Simulation summary

Hf3Zr (space group Pmm2) (at 1 GPa) was studied in DFT (LDA), where its volume equals 20.8 Å^3/atom. GaBNSb (space group R3m, #160) (external pressure of 3 GPa) was studied in DFT-PBE, where its volume equals 15.3 Å^3/atom.